r2SCAN gives Sc₂Ag in I4/mmm a saturation magnetic polarisation Js of 0.30 T and a spin polarisation P(EF) of 41 %.
r2SCAN predicts that hcp iron has a saturation magnetic polarisation Js of 2.65 T and a spin polarisation P(EF) of -74 %. In experiments on Fe (Im-3m), the saturation magnetisation is 2.2 T (99% Fe).
r2SCAN predicts that Fe7Ge4 in P-6m2 has a saturation magnetic polarisation Js of 1.31 T and a spin polarisation P(EF) of -30 %.
r2SCAN predicts that Zr₄Cr₄MnFe₃ in Amm2 has a saturation magnetic polarisation Js of 0.20 T and a spin polarisation P(EF) of 23 %.
r²SCAN+rVV10 gives TlCuOsCl₆ in C2 a saturation magnetic polarisation Js of 0.099 T.
r2SCAN gives ScHf₅Fe₄ in P4/mmm a saturation magnetic polarisation Js of 0.22 T and a spin polarisation P(EF) of 54 %.
r²SCAN+U+rVV10 gives CsRb2CrCl8 in P2/m a saturation magnetic polarisation Js of 0.007 T and a spin polarisation P(EF) of 1 %.
r2SCAN predicts that HfCo₄Ga in F4̄3m has a saturation magnetic polarisation Js of 0.93 T and a spin polarisation P(EF) of -29 %.
r²SCAN+rVV10 gives Ba2YMnTe5 in Cmc21 a saturation magnetic polarisation Js of 0.15 T and a spin polarisation P(EF) of 99 %.
r²SCAN+U gives Mn₅(PO₄)₂(P₂O₇)₂ in P2₁/c a saturation magnetic polarisation Js of 0.56 T and a spin polarisation P(EF) of 100 %.
r2SCAN gives Ac₂CuRuO₆ in I4/m a saturation magnetic polarisation Js of 0.27 T and a spin polarisation P(EF) of -100 %.
r2SCAN predicts that ZnPt₂O₆ in P3̄1m has a saturation magnetic polarisation Js of 0.24 T and a spin polarisation P(EF) of -100 %.